With rev-vdW-DF2, we obtain for SiN(C(CH3)(NCH3))(CH3) adsorbed on Ir(111) a shortest N-Ir distance (adsorbate N, surface Ir) of 2.15 Å, a shortest Si-Ir distance (adsorbate Si, surface Ir) of 2.27 Å, a longest intra-adsorbate C-N bond length of 1.47 Å, a C–C bond length in the adsorbate of 1.51 Å and a d(N–Si) in the adsorbate of 1.76 Å.